Compound	Space group	Case	Method	Remark	Result
5-fold site on the ScF$_{3}$(100) surface	-	reaction Sc* + F* + H2O(g) → Sc(OH)* + HF(g) at a top Sc atom (originally bonded to 5 F), cell area 1.62 nm²	r2SCAN+rVV10	not checked against measurements; includes a rearrangement of the surface	ΔE of ligand uptake 0.45 eV
surface-bound Al(CH$_{3}$CH(CH$_{2}$)CH$_{3}$)2F on NiAl(100) with aluminum termination	-	-	detailed balance with unit sticking on RPBE//rev-vdW-DF2	the same calculation in rev-vdW-DF2 missed its lab check on binding energies; some starts fell apart, so it may be short-lived	base-10 logarithm of the desorption rate constant in s⁻¹ at 200 °C 8.6; base-10 logarithm of the desorption rate constant in s⁻¹ at 300 °C 10.4; base-10 logarithm of the desorption rate constant in s⁻¹ at 400 °C 11.6
amorphous phase of In-Ga-Zn-O with 5:1:6 cation stoichiometry	-	O atom (bonded to 4 Zn; 2.91 Å from the defect) at an O vacancy with one H 2.5 Å away (charge -1; as H on metal; the missing O was bonded to 2 In and 2 Zn; the metals nearest to the vacant site are In at 1.6 Å, In at 1.9 Å, In at 2.5 Å, Zn at 2.5 Å and Zn at 2.8 Å)	HSE06 on r2SCAN geometries	such values missed their lab check; a learned potential made the glass; it may ionize in a larger cell; metals trap two of the electrons, and in HSE06 such forms are almost never as stable as charge +1; includes a lasting rearrangement of the glass	nuclear quadrupole coupling constant C_Q of ¹⁷O -1.27 MHz
amorphous-phase Ga$_{2}$O$_{3}$	-	Ga atom (bonded to 5 O at 1.85 to 2.06 Å), quenched, defect-free, sample ID 6	r²SCAN	such values missed their lab check; a learned potential made the glass	⁷¹Ga QCC (C_Q) -11.1 MHz; asymmetry parameter η of the electric field gradient tensor 0.32
ZB indium(III) phosphide	-	beryllium–nitrogen defect pair (BeIn–NP), charge +2, Cs symmetry, local vibrational mode: the 3rd highest of 9 found about its light atoms, an asymmetric P-Be-P stretch	PBEsol at r2SCAN's lattice	-	harmonic wavenumber for a supercell of 64 lattice sites with single-k-point sampling 581 cm^-1
acid-mediated (H$_{3}$O⁺) hydrolytic scission of the Si–O bond in aqueous Si(OH)$_{3}$-OTi(OH)$_{3}$ (a molecular model of titanium silicate)	-	extra explicit waters: 3, etchant: 1 M, mechanism: associative	PBE0-D3(BJ)/SMD//B3LYP-D4	this method missed its lab check; includes the metal's uptake of water; the metal may hold too few waters; forms with a further bridge, which can be much lower, were left out	Gibbs free energy of the reactant complex relative to the separated reactants at 25 °C 6.2 kJ mol⁻¹; G(TS1) − G(separated reactants) for Si–O bond formation with H transfer at 25 °C 52.9 kJ mol⁻¹; ΔG of the adduct intermediate with respect to the separate reactants at 25 °C 50.1 kJ mol⁻¹; ΔG‡(TS2) with respect to the separated reactants for Si–O bond scission at 25 °C 59.7 kJ mol⁻¹; free energy of the product complex with respect to the isolated reactants at 25 °C 25.9 kJ mol⁻¹
wurtzite GaN	P63mc	Os on Ga's site, charge +3, spin 1, about C3v symmetry, nucleus: Ga with 4 N at 1.93 to 2.00 Å, 5.18 Å from the atom with the most spin	r2SCAN on HSE06 geometries	-	⁶⁹Ga quadrupolar coupling constant C$_{Q}$ 16.8 MHz; local spin population from Voronoi analysis 0.000 electrons
amorphous phase of In-Ga-Zn-O with 2:3:1 cation stoichiometry	-	mean spectrum of 8 random O atoms, pristine structure from quench run 4, 1 eV line broadening, absolute energy scale set by the measured peak of ZnO	LAK with a full core hole on r2SCAN geometries	not checked against measurements; a learned potential made the glass	O K-edge XANES peak height (absolute cross section, peak 1 of 2) 0.80 Mb; O K-edge absorption cross section at the 2nd of 2 peaks 0.86 Mb
oxygen vacancy in amorphous mixed Ga–Zn oxide, metal ratio Ga:Zn = 1:5	-	N = 150 atoms, sample 5	DD-PBE0 + transition-state theory with r2SCAN prefactors	a learned potential made the glass; not checked against measurements	log10 of the Arrhenius prefactor of the diffusivity in cm²/s for charge +2 between 100 and 400 °C -1.2
a (111) superlattice of perovskite BaTiO3 and BaZrO3	-	1 and 1 cation planes in turn, stress-free, space group Fm-3m	HSE06 on r2SCAN+rVV10 geometries	not checked against measurements	calculated band gap 3.91 eV
hydroxylated (101) face of α-cristobalite SiO$_{2}$ with 4.9 OH nm⁻² present as single silanols	-	band of the Hf-O stretch of O bonded to C and Hf (mixed with the rock of CH3 bonded to C; skeletal bend at CH bonded to two C and O; 2 modes per cell) at the reacting site after the step O-H* + Hf(OiPr)4 → O-Hf(OiPr)3* + iPrOH, simulation cell of 1.6 nm²	rev-vdW-DF2	the product may have lower forms	average length of the stretching bonds 2.010 Å
hydroxyl-covered monoclinic HfO$_{2}$($\bar{1}$11) with OH densities of 2.3 nm⁻² (terminal) and 2.3 nm⁻² (bridging)	-	S atom (bonded to C, and to Hf of the surface) of intact adsorbed COS, surface coverage 0.76 nm⁻²	r2SCAN+rVV10	at best metastable, as a reacted form is lower	length of the S–C bond 1.68 Å; interatomic distance of the S-Hf bond (adsorbate to substrate) 2.78 Å; z − z(top heavy atom of the adsorbate-free surface) 1.1 Å